Task: estimate the r2SCAN meta-GGA result for AgO3RbSn2 (space group R-3m).
Answer: heat of formation -1.11 eV per atom